When trigonal BiBr6CdTl [#163] is calculated with r²SCAN+rVV10, the field gradient Vzz (Tl) is -0.49 ×10²¹ V/m², the field gradient's asymmetry (Tl) is 0.00, the field gradient Vzz (Bi) is 0.66 ×10²¹ V/m², the field gradient's asymmetry (Bi) is 0.00, the quadrupole coupling size (Bi) is 6.70 MHz and the highest NQR line (Bi) is 1.12 MHz.
When rhombohedral F6K2NaV [#166] is calculated with r²SCAN+U, the field gradient Vzz (F) is 5.10 ×10²¹ V/m² and the field gradient's asymmetry (F) is 0.39.
When TiCoNiGe [I-4m2] is calculated with r2SCAN, the field gradient Vzz (Ge) is 6.48 ×10²¹ V/m², the field gradient's asymmetry (Ge) is 0.00, the quadrupole coupling size (Ge) is 30.7 MHz and the highest NQR line (Ge) is 5.12 MHz.
When monoclinic Cl6Ge2InNa [#15] is calculated with r²SCAN+rVV10, the field gradient Vzz (Na) is -0.42 ×10²¹ V/m², the field gradient's asymmetry (Na) is 0.49, the quadrupole coupling size (Na) is 1.05 MHz, the highest NQR line (Na) is 0.548 MHz, the field gradient Vzz (In) is 3.94 ×10²¹ V/m² and the field gradient's asymmetry (In) is 0.57.
When hexagonal Ga3RuSc3Si2 [#189] is calculated with r2SCAN, the field gradient Vzz (Si) is -2.62 ×10²¹ V/m² and the field gradient's asymmetry (Si) is 0.00.
We ran r²SCAN+rVV10 on monoclinic Ag6S2Te [#12] and found that its field gradient Vzz (Te) is 30.8 ×10²¹ V/m², its field gradient's asymmetry (Te) is 0.88, its field gradient Vzz (S) is 4.98 ×10²¹ V/m², its field gradient's asymmetry (S) is 0.82, its quadrupole coupling size (S) is 8.35 MHz and its highest NQR line (S) is 4.63 MHz.
We ran r²SCAN+rVV10 on orthorhombic MnSbSn2Te5 [#36] and found that its field gradient Vzz (Mn) is -2.03 ×10²¹ V/m², its field gradient's asymmetry (Mn) is 0.43, its quadrupole coupling size (Mn) is 16.2 MHz, its highest NQR line (Mn) is 4.69 MHz, its field gradient Vzz (Sb) is -13.9 ×10²¹ V/m² and its field gradient's asymmetry (Sb) is 0.05.
When orthorhombic FeMn2O5 [#63] is calculated with r²SCAN+U, the field gradient Vzz (Mn) is 3.42 ×10²¹ V/m², the field gradient's asymmetry (Mn) is 0.79, the quadrupole coupling size (Mn) is 27.3 MHz, the highest NQR line (Mn) is 7.48 MHz, the field gradient Vzz (Fe) is 3.92 ×10²¹ V/m² and the field gradient's asymmetry (Fe) is 0.68.
When Sn5PSe4 [I4/mmm] is calculated with r²SCAN+rVV10, the field gradient Vzz (P) is -1.13 ×10²¹ V/m² and the field gradient's asymmetry (P) is 0.00.
We ran r²SCAN+rVV10 on orthorhombic InSe5Sr2Te [#36] and found that its field gradient Vzz (In) is -2.39 ×10²¹ V/m², its field gradient's asymmetry (In) is 0.52, its quadrupole coupling size (In) is 44.6 MHz, its highest NQR line (In) is 7.28 MHz, its field gradient Vzz (Te) is -56.0 ×10²¹ V/m² and its field gradient's asymmetry (Te) is 0.06.
We ran r2SCAN on triclinic Ag5Cl2F5 [#2] and found that its field gradient Vzz (Cl) is 11.3 ×10²¹ V/m², its field gradient's asymmetry (Cl) is 0.96, its quadrupole coupling size (Cl) is 22.3 MHz and its highest NQR line (Cl) is 12.7 MHz.
When monoclinic F5NaTc [#15] is calculated with r2SCAN, the field gradient Vzz (Na) is -0.97 ×10²¹ V/m², the field gradient's asymmetry (Na) is 0.58, the quadrupole coupling size (Na) is 2.45 MHz, the highest NQR line (Na) is 1.29 MHz, the field gradient Vzz (Tc) is 17.7 ×10²¹ V/m² and the field gradient's asymmetry (Tc) is 0.25.
We ran r2SCAN on orthorhombic Pd2Ta [#71] and found that its field gradient Vzz (Ta) is -4.69 ×10²¹ V/m², its field gradient's asymmetry (Ta) is 0.48, its quadrupole coupling size (Ta) is 359 MHz and its highest NQR line (Ta) is 75.1 MHz.
We ran r2SCAN on orthorhombic BaF9Pd3 [#20] and found that its field gradient Vzz (Ba) is -11.5 ×10²¹ V/m², its field gradient's asymmetry (Ba) is 0.29, its quadrupole coupling size (Ba) is 65.9 MHz and its highest NQR line (Ba) is 33.4 MHz.
When orthorhombic Ba2PtSr [#65] is calculated with r²SCAN+rVV10, the field gradient Vzz (Ba) is 4.58 ×10²¹ V/m², the field gradient's asymmetry (Ba) is 0.46, the quadrupole coupling size (Ba) is 26.1 MHz, the highest NQR line (Ba) is 13.5 MHz, the field gradient Vzz (Sr) is -7.48 ×10²¹ V/m² and the field gradient's asymmetry (Sr) is 0.08.
When Ca2MgIr4Ge3 [P-4m2] is calculated with r2SCAN, the field gradient Vzz (Ca) is 1.05 ×10²¹ V/m², the field gradient's asymmetry (Ca) is 0.15, the quadrupole coupling size (Ca) is 1.03 MHz, the highest NQR line (Ca) is 0.221 MHz, the field gradient Vzz (Mg) is 0.07 ×10²¹ V/m² and the field gradient's asymmetry (Mg) is 0.00.